Simulation summary

| crystal | symmetry | case | theory | remark | result |
|---|---|---|---|---|---|
| MnIrPt6 | I4/mmm, #139 | - | PBEsol+DMFT | - | long-time d-shell moment in the paramagnet (maximum over sites) 4.272 μ_B; maximum instantaneous local moment of a d shell 4.345 μ_B |
| ZrCrPt6 | P4/mmm, #123 | - | PBEsol+DMFT | - | long-time d-shell moment in the paramagnet (maximum over sites) 3.790 μ_B; maximum instantaneous local moment of a d shell 3.971 μ_B |
| Sr2NiO3F | P4/nmm | - | PBEsol+DMFT | - | long-time d-shell moment in the paramagnet (maximum over sites) 0.935 μ_B; maximum instantaneous local moment of a d shell 1.426 μ_B; quasiparticle mass enhancement 3.111 |
| Pt5Co2Sn | I4/mmm, #139 | - | PBEsol+DMFT | - | long-time d-shell moment in the paramagnet (maximum over sites) 1.582 μ_B; maximum instantaneous local moment of a d shell 1.899 μ_B; quasiparticle mass enhancement 3.752 |
| CaV2O4 | Cmcm, #63 | - | PBEsol+DMFT | not the ground state | long-time d-shell moment in the paramagnet (maximum over sites) 0.864 μ_B; maximum instantaneous local moment of a d shell 1.778 μ_B; quasiparticle mass enhancement 2.366 |
| LaNiNb2O7Br | P4/mmm | - | PBEsol+DMFT | - | long-time d-shell moment in the paramagnet (maximum over sites) 1.834 μ_B; maximum instantaneous local moment of a d shell 1.891 μ_B |
| Zr6FeBi2 | P-62m, #189 | - | PBEsol+DMFT | - | long-time d-shell moment in the paramagnet (maximum over sites) 0.411 μ_B; maximum instantaneous local moment of a d shell 1.833 μ_B; quasiparticle mass enhancement 1.124 |
| Ni2Cu | P-3m1, #164 | -1.5% biaxial strain in the (0001) plane | PBEsol+DMFT | - | long-time d-shell moment in the paramagnet (maximum over sites) 0.282 μ_B; maximum instantaneous local moment of a d shell 1.016 μ_B; quasiparticle mass enhancement 2.118 |
| Ni3Al5 | Cmmm | - | PBEsol+DMFT | - | long-time d-shell moment in the paramagnet (maximum over sites) 0.028 μ_B; maximum instantaneous local moment of a d shell 0.959 μ_B; quasiparticle mass enhancement 1.092 |
| AuNiS2 | C2/c, #15 | - | PBEsol+DMFT | - | long-time d-shell moment in the paramagnet (maximum over sites) 0.328 μ_B; maximum instantaneous local moment of a d shell 1.140 μ_B; quasiparticle mass enhancement 1.565 |
| Fe2Pd3Pt2Ni | Amm2 | -4.5% uniaxial strain along [010] | PBEsol+DMFT | - | long-time d-shell moment in the paramagnet (maximum over sites) 2.676 μ_B; maximum instantaneous local moment of a d shell 2.862 μ_B |
| MnCu4Al5 | P4/mmm, #123 | -2.25% biaxial strain in the (100) plane, other dimensions held | PBEsol+DMFT | - | long-time d-shell moment in the paramagnet (maximum over sites) 0.965 μ_B; maximum instantaneous local moment of a d shell 2.023 μ_B; quasiparticle mass enhancement 1.891 |
| Ru2N | I41/amd, #141 | - | PBEsol+DMFT | - | long-time d-shell moment in the paramagnet (maximum over sites) 0.246 μ_B; maximum instantaneous local moment of a d shell 1.613 μ_B; quasiparticle mass enhancement 1.296 |
| Ti2ZrMoSe8 | C2/m, #12 | +3% biaxial strain in the (100) plane | PBEsol+DMFT | - | long-time d-shell moment in the paramagnet (maximum over sites) 1.558 μ_B; maximum instantaneous local moment of a d shell 2.275 μ_B |
| Mg3MnO4 | Pmmm, #47 | -0.8% biaxial strain in the (010) plane | PBEsol+DMFT | - | long-time d-shell moment in the paramagnet (maximum over sites) 4.825 μ_B; maximum instantaneous local moment of a d shell 4.842 μ_B |
| FeNi2Au | R-3m, #166 | +1.5% biaxial strain in the (0001) plane | PBEsol+DMFT | - | long-time d-shell moment in the paramagnet (maximum over sites) 2.629 μ_B; maximum instantaneous local moment of a d shell 2.819 μ_B |
| WCo4 | I4/m, #87 | - | PBEsol+DMFT | - | long-time d-shell moment in the paramagnet (maximum over sites) 0.380 μ_B; maximum instantaneous local moment of a d shell 1.496 μ_B; quasiparticle mass enhancement 1.634 |
| FeCoNi4 | P21/m, #11 | - | PBEsol+DMFT | - | long-time d-shell moment in the paramagnet (maximum over sites) 2.437 μ_B; maximum instantaneous local moment of a d shell 2.700 μ_B |
| Ti2Cr6C4AsP3 | Cm, #8 | - | PBEsol+DMFT | - | long-time d-shell moment in the paramagnet (maximum over sites) 1.018 μ_B; maximum instantaneous local moment of a d shell 2.143 μ_B; quasiparticle mass enhancement 1.974 |
| Y3Co4As4 | Immm | - | PBEsol+DMFT | - | long-time d-shell moment in the paramagnet (maximum over sites) 0.290 μ_B; maximum instantaneous local moment of a d shell 1.432 μ_B; quasiparticle mass enhancement 1.417 |
| Ni9In2GaN3 | P-3m1, #164 | - | PBEsol+DMFT | - | long-time d-shell moment in the paramagnet (maximum over sites) 0.046 μ_B; maximum instantaneous local moment of a d shell 1.027 μ_B; quasiparticle mass enhancement 1.319 |
| Sc2MnCo3 | Cmmm | - | PBEsol+DMFT | - | long-time d-shell moment in the paramagnet (maximum over sites) 3.360 μ_B; maximum instantaneous local moment of a d shell 3.555 μ_B |
| MoSiO2 | P3m1 | - | PBEsol+DMFT | - | long-time d-shell moment in the paramagnet (maximum over sites) 0.102 μ_B; maximum instantaneous local moment of a d shell 1.624 μ_B; quasiparticle mass enhancement 1.105 |
| Cu2AuGaSe4 | I-42m, #121 | +2% biaxial strain in the (100) plane, other dimensions held | PBEsol+DMFT | - | long-time d-shell moment in the paramagnet (maximum over sites) 0.014 μ_B; maximum instantaneous local moment of a d shell 0.366 μ_B; quasiparticle mass enhancement 1.004 |
| VCo3B2 | P6/mmm, #191 | - | PBEsol+DMFT | - | long-time d-shell moment in the paramagnet (maximum over sites) 0.724 μ_B; maximum instantaneous local moment of a d shell 2.034 μ_B; quasiparticle mass enhancement 1.537 |
| Ti4FeAl5 | P4/mmm, #123 | - | PBEsol+DMFT | - | long-time d-shell moment in the paramagnet (maximum over sites) 0.337 μ_B; maximum instantaneous local moment of a d shell 1.669 μ_B; quasiparticle mass enhancement 1.342 |
| Co5NiSn6 | Cmmm | on the lattice of Co5NiAl6 | PBEsol+DMFT | - | long-time d-shell moment in the paramagnet (maximum over sites) 0.133 μ_B; maximum instantaneous local moment of a d shell 1.209 μ_B; quasiparticle mass enhancement 1.243 |
| FePt4Zn | P4/mmm, #123 | -3% biaxial strain in the (001) plane | PBEsol+DMFT | - | long-time d-shell moment in the paramagnet (maximum over sites) 2.569 μ_B; maximum instantaneous local moment of a d shell 2.812 μ_B |
| Fe3Pt12Al | P4/mmm | +0.75% biaxial strain in the (001) plane | PBEsol+DMFT | - | long-time d-shell moment in the paramagnet (maximum over sites) 2.878 μ_B; maximum instantaneous local moment of a d shell 3.020 μ_B |
| Rh5Ni | Cmmm | - | PBEsol+DMFT | - | long-time d-shell moment in the paramagnet (maximum over sites) 0.248 μ_B; maximum instantaneous local moment of a d shell 1.320 μ_B; quasiparticle mass enhancement 1.375 |
| Sr2Mo2CP2 | C2/m, #12 | on the lattice of Sr2Mn2CP2 | PBEsol+DMFT | - | long-time d-shell moment in the paramagnet (maximum over sites) 0.222 μ_B; maximum instantaneous local moment of a d shell 1.732 μ_B; quasiparticle mass enhancement 1.183 |
| MnFeGe2 | P4/mmm, #123 | - | PBEsol+DMFT | - | long-time d-shell moment in the paramagnet (maximum over sites) 0.736 μ_B; maximum instantaneous local moment of a d shell 2.053 μ_B; quasiparticle mass enhancement 1.677 |